a-InGaZnO (In:Ga:Zn = 1:2:1), Ga atom (bonded to 4 O; 3.48 Å from the defect) at an O vacancy holding one H (charge +1; as H on metal; the missing O was bonded to 1 In and 2 Ga; nearest metals Ga at 1.8 Å, Ga at 2.2 Å, In at 3.3 Å, In at 3.4 Å and Ga at 3.5 Å)
functional: LAK on r2SCAN geometries
remark: such values missed their lab check; a learned potential made the glass
quadrupole coupling C_Q of ⁷¹Ga: -13.2 MHz

AlAs [F-43m], iron on the aluminum sublattice at the Al-core 30° Shockley partial dislocation, Burgers vector 1/6⟨112⟩, line along ⟨110⟩, glide plane (111), core structure: glide set, with its core atoms paired along the line, one defect per 16.1 Å of line
functional: HSE06 on r2SCAN geometries
remark: the same calculation in r2SCAN missed its lab check in Si; includes the potential of a charged line, which depends on the cell
binding energy to the dislocation (positive if they attract, Fermi level 0.86 eV above the valence band): 0.93 eV
binding energy to the dislocation (positive if they attract, Fermi level 1.83 eV above the valence band): 0.12 eV

Rh(CH3C(O)CHC(CH2)O)(CO)2(a) → Rh(CO)2(a) + CH3C(O)CHC(CH2)O(a) on rhodium (100)
functional: RPBE//rev-vdW-DF2
activation barrier from the adsorbed reactant: 0.38 eV

the reaction Al(N(CH3)2)Cl* → Al(N(CH3)2)* + Cl* on Al-terminated Ni2Al3(10-11)
functional: harmonic transition-state theory on optB88-vdW//rev-vdW-DF2
remark: the same calculation in rev-vdW-DF2 missed its lab check on barriers
log10 of the forward rate constant in s⁻¹ (200 °C): 7.8
log10 of the forward rate constant in s⁻¹ (300 °C): 8.6
log10 of the forward rate constant in s⁻¹ (400 °C): 9.2
log10 of the backward rate constant in s⁻¹ (300 °C, per site at unit coverages): 8.8

MgCp2 adsorbed on hydroxylated α-Al2O3(0001), with 15.3 bridging OH per nm², coverage 0.73 per nm², intact
functional: r2SCAN+rVV10
remark: partly dissociated, with a bond stretched by over 18%
vacuum level shift on adsorption: 2.06 eV

MgO, Ga_Mg-H_i complex, charge -1, spin 1/2, about C3v symmetry, nucleus: O with 5 Mg at 1.94 to 2.24 Å and 1 H at 2.08 Å, 2.29 Å from the atom with the most spin, mean of 3 alike
functional: DFT-HSE06
remark: this charge is never the stable one
net p spin on the atom (in its PAW sphere): 0.021 electrons

a-InGaZnO (In:Ga:Zn = 10:1:1), O atom (bonded to 4 In at 2.11 to 2.24 Å), defect-free, quenched sample 7
functional: DFT-r2SCAN
remark: such values missed their lab check; a learned potential made the glass
quadrupole coupling C_Q of ¹⁷O: -2.42 MHz
field-gradient asymmetry η: 0.70

product complex of the gas-phase protolysis Ru(dmpd)2 + HI → Ru(dmpd)I + Hdmpd, singlet; Hdmpd: 2,4-dimethyl-1,3-pentadiene, dmpd: 2,4-dimethylpentadienyl
functional: PW6B95-D3(BJ)//ωB97X-D3(BJ)
remark: not checked against measurements
enthalpy at 298 K relative to the separated reactants: -99.1 kJ/mol

AlN, Cd_Al defect, charge -1
functional: r2SCAN + T-matrix
remark: not checked against measurements; the defect's scattering is probably a little low; a charged defect's resonance can depend on the cell's size
lowest resonant phonon-scattering frequency (sharp or broad, from the scattering phase shifts): 3.5 THz

SiFN(CH3)2(ads) on Mo5Si3(110) with Si termination
functional: rev-vdW-DF2
shortest bond from adsorbate Si to surface Mo: 2.47 Å
longest C-N bond length within the adsorbate: 1.46 Å
N-Si bond length within the adsorbate: 1.72 Å
Si-F bond length within the adsorbate: 1.63 Å

reaction Ir(MeCp)(cod)* + O* → Ir(cyclo[C(CH2)CHCHCHCH])(cod)* + OH* on Ir(100), cod: 1,5-cyclooctadiene
functional: optB88-vdW//rev-vdW-DF2
remark: the same calculation in rev-vdW-DF2 missed its lab check
activation barrier from the separately adsorbed reactants: 0.41 eV

TiN(001)/a-HfO2/TiN(001) stack, O atom (bonded to 3 Hf at 2.04 to 2.28 Å; 3.4 Å from the defect's centre; 5.2 Å into the amorphous HfO2 from the electrode's outer plane) at N on O's site (2.4 Å into the amorphous HfO2 from the electrode's outer plane) in a stack
functional: LAK ΔSCF on r2SCAN geometries
remark: atoms' shifts narrowly missed their lab check; one small model of the interface; the stack has a lower, rebuilt form; includes a wider rearrangement of the stack; the oxide's binding energies are probably too high
core-level O 1s binding energy (from the Fermi level, calibrated to one measured line): 531.32 eV

indium-doped ZrO2 in the polar Pca2_1 phase, In on 6.25% of cation sites with compensating V_O on 1.56% of O sites, clamped to the polar phase's (001) plane at -2% biaxial strain, in its own lowest orientation, one quasi-random Zr30In2O63 cell
functional: r2SCAN+rVV10
remark: not checked against measurements
energy relative to the polar Pca21 film: -24.7 meV per formula unit

F-covered monoclinic ZrO2(-111), 18.0 F atoms/nm², reaction Zr(tfac)* + 3 F* → Zr vacancy + ZrF3(tfac)(g) (tfac = trifluoroacetylacetonate) at a top Zr atom (originally bonded to 6 F; already out on the surface, 6.4 Å from its lattice site), in a rebuilt form of the surface, 1.33 nm² cell
functional: ωB97M-V//r2SCAN+rVV10
remark: not checked against measurements; the surface has many rebuilt forms, and lower ones may exist; the surface is metastable, as it has a lower form
desorption energy of the etch product: 3.50 eV

o-HfO2 [Pca21], In_Hf defect, charge -2, spin 1/2, about C1 symmetry, nucleus: Hf with 7 O at 2.03 to 2.29 Å, 3.67 Å from the atom with the most spin
functional: DD-PBE0 on HSE06 geometries
remark: this charge is never the stable one; the electron may be partly the host's own
net spin on the atom (in its Voronoi cell): 0.014 electrons

amorphous In-Ga-Zn oxide (In:Ga:Zn = 1:4:1), Zn atom (bonded to 4 O; 2.41 Å from the defect) at interstitial H (charge +1; as a hydroxyl; nearest metals Ga at 2.2 Å, Zn at 2.4 Å, Ga at 2.7 Å, In at 2.8 Å and In at 2.9 Å)
functional: HSE06 on r2SCAN geometries
remark: such values missed their lab check; a learned potential made the glass
quadrupole coupling C_Q of ⁶⁷Zn: -20.4 MHz

O vacancy near the interface of orthorhombic HfO2(100) on amorphous Al2O3, 5.9 Å into the orthorhombic HfO2 from interface 1, at a site bonded to 3 Hf
functional: TASK
remark: one site in one model; the same calculation in HSE06 missed its lab check
effective correlation energy U (charge 0): 1.12 eV
effective correlation energy U (charge -1): -0.14 eV

bare Pnma-NiSi(010) (shortest cell edge along b), B atom (bonded to 3 H, and to Si and 2 Ni of the surface) of intact adsorbed BH3, coverage 0.89 per nm²
functional: r2SCAN ΔSCF on r2SCAN+rVV10 geometries
remark: not checked against measurements; the thin slab distorts; the surface is metastable, as it has a lower form
core-level B 1s binding-energy shift (relative to B bonded to 3 H in gaseous BH3, after adding the adsorbate-free surface's work function): -4.46 eV
initial-state part of the B 1s shift (relative to B bonded to 3 H in gaseous BH3, after adding the adsorbate-free surface's work function): 0.35 eV
final-state (screening) part of the B 1s shift (relative to B bonded to 3 H in gaseous BH3, after adding the adsorbate-free surface's work function): -4.81 eV

a-InGaZnO (In:Ga:Zn = 3:1:2), O atom (bonded to 4 In; 2.95 Å from the defect) at an O vacancy (charge +2; the missing O was bonded to 2 In, 1 Ga and 1 Zn; nearest metals In at 2.0 Å, Ga at 2.1 Å, In at 2.6 Å, Zn at 2.8 Å and Zn at 3.2 Å)
functional: LAK on r2SCAN geometries
remark: such values missed their lab check; a learned potential made the glass; includes a lasting rearrangement of the glass
quadrupole coupling C_Q of ¹⁷O: 2.81 MHz

α-cristobalite SiO2(101) terminated by 4.9 non-geminal single silanol groups per nm², reaction O-Co(C5H5)* + MeOH → O-Co(OMe)* + CpH (co-reactant's ligand exchange; following O-H* + CoCp2 → O-Co(C5H5)* + CpH; the grafted Co is bonded to one O and one OH of the surface), 1.63 nm² cell
functional: r2SCAN+rVV10
remark: not checked against measurements; the reference surface isn't in its lowest form; the reference surface relaxed to a lower form
reaction energy (from the separated reactants to the separated products): 0.51 eV
reaction energy (from the separated reactants to the adsorbed products, before desorption): -0.62 eV
desorption energy of the gaseous product: 1.13 eV

GaP, Zr_Ga defect, net spin 0 μB at charge +1 and 1 μB at charge 0
functional: DD-r2SCAN
remark: such values missed their lab check
relaxation energy (charge +1, from the geometry of charge 0): 0.10 eV
Huang Rhys factor (charge +1, from the geometry of charge 0): 3.9
effective phonon energy (charge +1, along the +1/0 configuration coordinate): 23 meV
relaxation energy (charge 0, from the geometry of charge +1): 0.10 eV
Huang Rhys factor (charge 0, from the geometry of charge +1): 3.8
effective phonon energy (charge 0, along the +1/0 configuration coordinate): 23 meV

Hf0.5Zr0.5O2 in the tetragonal P42/nmc structure with Al replacing 6.25% of the cations and F replacing 3.12% of the anions, stress-free, one quasi-random Hf15Zr15Al2O62F2 cell
functional: DFT-PBEsol
remark: the same calculation in r2SCAN+rVV10 missed its lab check
mean static permittivity (at fixed strain): 48.2
lowest principal static permittivity (at fixed strain): 19.6
middle principal static permittivity (at fixed strain): 58.3
highest principal static permittivity (at fixed strain): 66.7

a-InGaZnO (In:Ga:Zn = 1:3:6), O atom (bonded to 2 In, 1 Ga and 1 Zn; 2.68 Å from the defect) at an O vacancy holding two H (charge 0; as two H on metals; the missing O was bonded to 3 In and 1 Zn; nearest metals Zn at 2.3 Å, In at 2.3 Å, In at 2.4 Å, In at 2.5 Å and In at 3.0 Å)
functional: HSE06 on r2SCAN geometries
remark: such values missed their lab check; a learned potential made the glass
quadrupole coupling C_Q of ¹⁷O: 2.89 MHz

a shorted capacitor of polar (Pca21) Hf0.5Zr0.5O2 (001) between RuAl(110) electrodes, 8 cation planes thick, ordered alloy, CsCl-type RuAl strained to fit the film, abrupt single-domain model, polarization counted from cubic fluorite, with 1/2 O added and 1/2 H added for each outermost cation at its top interface, polarized away from the top interface
functional: LDA on r2SCAN+rVV10 geometries
remark: not checked against measurements
out-of-plane electric field in the film (negative if it opposes the polarization): 0.5 MV/cm